DFT results

Crystal & System & Method & Remark & ε(-1/-2) − E_VBM, InP [eV] \\
\hline
P on In's site near the interface of Al2O3 on In-terminated InP(001) & 0.4 Å into the InP from interface 1, the upper cation-terminated (001) face of InP against Al2O3, at a site bonded to 3 O + 2 P & TASK & one site in one model; a metastable level in HSE06; the same calculation in HSE06 missed its lab check & 1.38 \\